gaseous SeMe(CF3)⁻, doublet, in loosely held pieces, anion of: methyl(trifluoromethyl)selenium by ωB97X-D3(BJ) -> minimum internuclear distance r_min(Se–C) 1.906 angstrom